First-principles data

| Crystal | Case | Theory | Remark | Result |
|---|---|---|---|---|
| an isolated pair of neutral He and Al atoms | lowest electronic state found, the interaction energy over the bare nuclei's repulsion | scalar-relativistic r²SCAN | not checked against measurements | screening function at r = 0.25 Å 0.287; screening function at r = 0.3 Å 0.242; screening function at r = 0.35 Å 0.210; screening function at r = 0.4 Å 0.186; screening function at r = 0.45 Å 0.164; screening function at r = 0.5 Å 0.144 |
| Cr + Pb system (two neutral atoms in free space) | lowest state found, φ defined by V(r) = (Z_1Z_2e²/4πε_0r)φ(r) | scalar-relativistic r²SCAN | not checked against measurements; lacks spin-orbit coupling, which matters here | screening function at r = 1.6 Å 0.000906; screening function at r = 1.8 Å 0.000395; screening function at r = 2 Å 0.000133; screening function at r = 2.2 Å 4.15e-06; screening function at r = 2.4 Å -6.76e-05 |
| Br + La system (two neutral atoms in free space) | lowest state found, φ defined by V(r) = (Z_1Z_2e²/4πε_0r)φ(r) | scalar-relativistic r²SCAN | not checked against measurements | screening function at r = 0.3 Å 0.119; screening function at r = 0.35 Å 0.0943; screening function at r = 0.4 Å 0.0737; screening function at r = 0.45 Å 0.0587; screening function at r = 0.5 Å 0.0479; screening function at r = 0.6 Å 0.0332 |
| Ar + Te system (two neutral atoms in free space) | lowest state found, φ defined by V(r) = (Z_1Z_2e²/4πε_0r)φ(r) | scalar-relativistic r²SCAN | not checked against measurements | screening function at r = 0.25 Å 0.180; screening function at r = 0.3 Å 0.144; screening function at r = 0.35 Å 0.113; screening function at r = 0.4 Å 0.0908; screening function at r = 0.45 Å 0.0744; screening function at r = 0.5 Å 0.0621 |
| Zn + Xe system (two neutral atoms in free space) | lowest state found, φ defined by V(r) = (Z_1Z_2e²/4πε_0r)φ(r) | scalar-relativistic r²SCAN | not checked against measurements | screening function at r = 0.7 Å 0.0230; screening function at r = 0.8 Å 0.0160; screening function at r = 0.9 Å 0.0110; screening function at r = 1 Å 0.00760; screening function at r = 1.1 Å 0.00537; screening function at r = 1.2 Å 0.00387 |
| an isolated pair of neutral Ru and Sb atoms | lowest electronic state found, the interaction energy over the bare nuclei's repulsion | scalar-relativistic r²SCAN | not checked against measurements | screening function at r = 1.4 Å 0.00195; screening function at r = 1.5 Å 0.00131; screening function at r = 1.6 Å 0.000855; screening function at r = 1.8 Å 0.000278; screening function at r = 2 Å -6.3e-06; screening function at r = 2.2 Å -0.000125 |
| Te + Hf system (two neutral atoms in free space) | lowest state found, φ defined by V(r) = (Z_1Z_2e²/4πε_0r)φ(r) | scalar-relativistic r²SCAN | not checked against measurements | screening function at r = 0.9 Å 0.00751; screening function at r = 1 Å 0.00535 |
| an isolated pair of neutral Cd and Os atoms | lowest electronic state found, the interaction energy over the bare nuclei's repulsion | scalar-relativistic r²SCAN | not checked against measurements; lacks spin-orbit coupling, which matters here | screening function at r = 1.8 Å 0.000306; screening function at r = 2 Å 0.000120; screening function at r = 2.2 Å 2.17e-05; screening function at r = 2.4 Å -2.14e-05; screening function at r = 2.6 Å -3.43e-05 |